Calculated properties

Cu6Ge4Si6P12S (I-43m) by HSE06 hybrid DFT -> calculated minimum direct energy gap 1.52 eV
melilite-type Y2Be2SiO7 by HSE06 hybrid DFT -> calculated minimum direct energy gap 7.01 eV
B2AsP (I-42d) by HSE06+D3 -> calculated minimum direct energy gap 2.01 eV, calculated E_gap with SO coupling 1.79 eV, crystallographic density D_x 4.35 g cm⁻³, energy relative to competing phases 3 meV/atom
UO2(SeO3) (uranyl selenite) (No. 11) by HSE06 hybrid DFT -> calculated minimum direct energy gap 4.12 eV, calculated E_gap with SO coupling 3.80 eV
A-type yttrium oxide by r2SCAN meta-GGA -> calculated minimum direct energy gap 5.20 eV [observed: Y2O3 (cubic, Ia-3): band gap = 5.6 eV]
Lu3Sc2Ga3O12 garnet by HSE06 hybrid DFT -> calculated minimum direct energy gap 5.54 eV, calculated E_gap with SO coupling 5.51 eV
AgVO3 (silver metavanadate) (No. 63) by HSE06 hybrid DFT -> calculated minimum direct energy gap 3.27 eV, calculated E_gap with SO coupling 3.16 eV
GaSnTaO6 (No. 102) by HSE06 hybrid DFT -> calculated minimum direct energy gap 3.95 eV, crystallographic density D_x 7.66 g cm⁻³, energy relative to competing phases 36 meV/atom
MgBr2 (magnesium bromide) (No. 162) by HSE06 hybrid DFT -> calculated minimum direct energy gap 4.16 eV [observed: MgBr2 (P-3m1): band gap = 8.2 eV]
Tl4Ti3O8 (No. 164) by HSE06 hybrid DFT -> calculated minimum direct energy gap 2.80 eV, calculated E_gap with SO coupling 2.67 eV
Ni2Sc2O7 (No. 227) by HSE06 hybrid DFT -> calculated minimum direct energy gap 2.00 eV
CdMoTeO6 (cadmium telluromolybdate) (No. 113) by HSE06 hybrid DFT -> calculated minimum direct energy gap 4.48 eV, calculated E_gap with SO coupling 4.36 eV [observed: band gap = 3.59 eV (tetragonal)]
Au2MoO4 (No. 132) by HSE06 hybrid DFT -> calculated minimum direct energy gap 0.82 eV, calculated E_gap with SO coupling 0.73 eV
Sr4SiTeSe (No. 62) by HSE06 hybrid DFT -> calculated minimum direct energy gap 0.90 eV
Ca3Sn2O7 (Amm2) by HSE06 hybrid DFT -> calculated minimum direct energy gap 4.00 eV, calculated E_gap with SO coupling 3.99 eV
ordered Rb0.5Li0.5MgI3 (No. 162) by HSE06 hybrid DFT -> calculated minimum direct energy gap 4.60 eV
NdTaO4 (I41/a) by r2SCAN meta-GGA (remark: 4f levels left out) -> calculated minimum direct energy gap 5.31 eV
ordered Sc0.5Ga0.5N (No. 156) by r2SCAN meta-GGA -> calculated minimum direct energy gap 2.99 eV
Ca2MgMn2(CN2)5 (No. 12) by r2SCANh -> calculated minimum direct energy gap 3.99 eV, crystallographic density D_x 2.77 g cm⁻³, energy relative to competing phases 18 meV/atom
CaBiNiTaO6 (No. 7) by HSE06 hybrid DFT -> calculated minimum direct energy gap 4.38 eV, crystallographic density D_x 8.03 g cm⁻³, energy relative to competing phases 40 meV/atom
BaCo2F6 (No. 225) by HSE06 hybrid DFT -> calculated minimum direct energy gap 5.03 eV, crystallographic density D_x 4.58 g cm⁻³, energy relative to competing phases 35 meV/atom
SnC2O4 (tin(II) oxalate) (No. 15) by HSE06 hybrid DFT -> calculated minimum direct energy gap 3.85 eV, calculated E_gap with SO coupling 3.83 eV
LiMgScTeO6 (P1) by HSE06 hybrid DFT -> calculated minimum direct energy gap 5.47 eV
Cd10P2O4S9F4 (P-4) by HSE06 hybrid DFT -> calculated minimum direct energy gap 2.28 eV
Zn3PdO4 (No. 131) by HSE06 hybrid DFT -> calculated minimum direct energy gap 2.44 eV, calculated E_gap with SO coupling 1.79 eV
SrHgMo2O8 (I-4) by HSE06 hybrid DFT -> calculated minimum direct energy gap 3.28 eV, calculated E_gap with SO coupling 3.19 eV
NaBC (No. 64) by HSE06 hybrid DFT -> calculated minimum direct energy gap 1.75 eV
InNHCl (P21/c) by HSE06+D3 -> calculated minimum direct energy gap 3.73 eV, calculated E_gap with SO coupling 3.73 eV, crystallographic density D_x 4.45 g cm⁻³, energy relative to competing phases 15 meV/atom
La2O3 (lanthanum oxide) (No. 62) by r2SCAN meta-GGA -> calculated minimum direct energy gap 2.91 eV [observed: La2O3 (C-form, Ia-3): optical gap = 5.6 eV (film, onset of strong absorption, UV absorption edge)]
Na4Mg2Al20O33F2 (No. 166) by r2SCAN meta-GGA -> calculated minimum direct energy gap 4.37 eV
CsSi9P3 (No. 59) by HSE06 hybrid DFT -> calculated minimum direct energy gap 0.91 eV
LaBiW2O9 (C2/c) by HSE06 hybrid DFT -> calculated minimum direct energy gap 5.23 eV, calculated E_gap with SO coupling 4.82 eV